amorphous SiO2 functionalized with Si-CH3 at 4.1 groups per nm², etch step (*O)2Si(CH3)2 + HF(g) + NH3(g) → (*O)2SiF(CH3) + CH4(g) + NH3(g) (HF replacing CH3, with NH3 as the proton's relay), at the Si that starts bonded to O at 1.64, O at 1.65, C at 1.84 and C at 1.85 Å, whose 1.84 Å bond breaks, 1.45 nm² cell | HSE06-D3(BJ)//r2SCAN+rVV10 (remark: not checked against measurements; one patch of a glass that a learned potential made; one site of one small amorphous model) | simultaneous adsorption energy of both reactant molecules (below zero when bound): -1.07 eV | reaction energy from separated reactants to separated products at the most favorable site found: -2.18 eV
Si(100)-(2×1) surface with every surface dimer terminated by one H per atom, etch step (*Si)2(*SiH)SiH + HF(g) + H2O(g) → (*Si)2SiHF + *SiH2 + H2O(g) (HF breaking the Si-Si dimer bond, with H2O as the proton's relay), 1.18 nm² cell | HSE06-D3(BJ)//r2SCAN+rVV10 (remark: not checked against measurements) | joint adsorption energy of both molecules prior to reaction, with negative values for bound states: -0.63 eV | net reaction energy including product desorption, relative to the separated reactants: -1.08 eV | energy of reaction from the isolated reactants to the adsorbed products, without desorption: -1.30 eV | E_des of the gaseous product: 0.21 eV